At the optB88-vdW level, RuSn2 [I4/mcm] (-1% biaxial strain in the (110) plane) shows a mean density of states in a window of roughly ±0.2 eV centred on EF of 0.756 states/eV per atom, a total energy per atom referenced to zero strain of 2.749 meV/atom and an average in-plane normal stress (+ tensile, − compressive) of -2.084 GPa.

According to r2SCAN+SOC, W2Ru3Ag3 [Amm2, No. 38] has a mean density of states in a window of roughly ±0.2 eV centred on EF of 0.578 states/eV per atom.

According to SCAN, LuTiAl6 [P4/mmm, No. 123] has a mean density of states in a window of roughly ±0.2 eV centred on EF of 0.335 states/eV per atom.

At the r²SCAN level, ZrAg2In [F-43m] shows a mean density of states in a window of roughly ±0.2 eV centred on EF of 0.468 states/eV per atom, a Fermi velocity averaged over the Fermi surface of 4.807 10⁵ m/s, a direction-averaged ωp of 4.340 eV and a direction-averaged ρλ of 14.61 10⁻¹⁶ Ω m².

At the HSE level, PtCu6Zn [P4/mmm, No. 123] shows a mean density of states in a window of roughly ±0.2 eV centred on EF of 0.232 states/eV per atom.

At the r²SCAN level, NiPt2Pd [P4/mmm, No. 123] shows a mean density of states in a window of roughly ±0.2 eV centred on EF of 0.762 states/eV per atom, a Fermi velocity averaged over the Fermi surface of 4.971 10⁵ m/s, a degree of spin polarisation around EF of -37.75 % and a maximum site-projected spin moment of 1.090 Bohr magnetons.

At the LDA+SOC level, ScGa3Al2 [P-3m1] shows a mean density of states in a window of roughly ±0.2 eV centred on EF of 0.235 states/eV per atom.

According to HISS, Pt2AgGa2 [P-3m1] has a mean density of states in a window of roughly ±0.2 eV centred on EF of 0.268 states/eV per atom.

According to HSE, PtCoO2 delafossite (shear strain of +1.5% between the [1-100] and [11-20] directions) has a mean density of states in a window of roughly ±0.2 eV centred on EF of 0.063 states/eV per atom, a total energy per atom referenced to zero strain of 0.275 meV/atom and a shear stress of 0.819 GPa.

According to r²SCAN, Ta2Nb3CN4 [P3m1, No. 156] has a mean density of states in a window of roughly ±0.2 eV centred on EF of 0.282 states/eV per atom.

At the mBEEF level, Y4ZnAl3 [P4/mmm] shows a mean density of states in a window of roughly ±0.2 eV centred on EF of 0.417 states/eV per atom.

At the HSE level, BaIrGe [P4/nmm, No. 129] (ε_biax = +3% in the (001) plane, all other strains zero) shows a mean density of states in a window of roughly ±0.2 eV centred on EF of 0.611 states/eV per atom, a total energy per atom referenced to zero strain of 23.19 meV/atom and an average in-plane normal stress (+ tensile, − compressive) of 3.958 GPa.

At the r²SCAN level, ordered Hf2Ge0.5Si0.5 [I422, No. 97] shows a mean density of states in a window of roughly ±0.2 eV centred on EF of 0.368 states/eV per atom, a direction-averaged ωp of 3.642 eV, an unscreened plasma energy in the basal plane of 2.883 eV, an intraband plasma frequency ωp (E ∥ c) of 4.813 eV, a direction-averaged ρλ of 19.47 10⁻¹⁶ Ω m² and an in-plane ρ0 × λ (⊥ c) of 28.70 10⁻¹⁶ Ω m².

According to rSCAN, NiCuSn4 [P4/mmm, No. 123] has a mean density of states in a window of roughly ±0.2 eV centred on EF of 0.340 states/eV per atom.

According to DFT-LDA, Ni2PdSn [Cmcm, No. 63] (lattice parameters set to Ni2AuSn values) has a mean density of states in a window of roughly ±0.2 eV centred on EF of 0.672 states/eV per atom.

According to WC, BaCu2 [Fd-3m, No. 227] (lattice parameters set to BaPd2 values) has a mean density of states in a window of roughly ±0.2 eV centred on EF of 0.357 states/eV per atom.

At the r²SCAN level, PdCu4 [I4/m, No. 87] (+1.5% uniaxial strain parallel to [001]) shows a mean density of states in a window of roughly ±0.2 eV centred on EF of 0.305 states/eV per atom, a total energy per atom referenced to zero strain of 0.687 meV/atom and an axial stress under uniaxial loading (tensile positive) of 1.212 GPa.

At the GGA-PBEsol level, LaCoCd5 [P4/mmm, No. 123] (lattice parameters set to LaCoIn5 values) shows a mean density of states in a window of roughly ±0.2 eV centred on EF of 1.014 states/eV per atom, a degree of spin polarisation around EF of -19.12 % and a maximum site-projected spin moment of 1.126 Bohr magnetons.

According to HSE06+D3(BJ), InH3 [Immm, No. 71] has a mean density of states in a window of roughly ±0.2 eV centred on EF of 0.069 states/eV per atom.

At the GGA-PBEsol level, FeAl2Si [P6_3/mmc, No. 194] shows a mean density of states in a window of roughly ±0.2 eV centred on EF of 0.360 states/eV per atom.

At the DFT-LDA level, WRh3 [Pm-3m, No. 221] shows a mean density of states in a window of roughly ±0.2 eV centred on EF of 0.729 states/eV per atom, a Fermi velocity averaged over the Fermi surface of 3.956 10⁵ m/s, a G_VRH of 182.5 GPa, a VRH-averaged elastic modulus E of 463.9 GPa, an elastic stiffness constant C11 of 527.3 GPa and an elastic stiffness constant C12 of 243.2 GPa.

At the r²SCAN level, BaCaIrAgN [Imma, No. 74] (ε_biax = +1% in the (001) plane, all other strains zero) shows a mean density of states in a window of roughly ±0.2 eV centred on EF of 0.408 states/eV per atom, a total energy per atom referenced to zero strain of 3.286 meV/atom and an average in-plane normal stress (+ tensile, − compressive) of 2.282 GPa.

At the HSE12s+SOC level, SrCaCu2Si2 [P4mm, No. 99] (lattice parameters set to SrCaIr2Si2 values) shows a mean density of states in a window of roughly ±0.2 eV centred on EF of 0.367 states/eV per atom.

At the GGA-PBEsol level, SrRuP [P4/nmm, No. 129] shows a mean density of states in a window of roughly ±0.2 eV centred on EF of 0.587 states/eV per atom, a G_VRH of 32.73 GPa, a VRH-averaged elastic modulus E of 78.63 GPa, an elastic stiffness constant C11 of 150.0 GPa, an elastic stiffness constant C12 of 48.02 GPa and an elastic stiffness constant C13 of 16.93 GPa.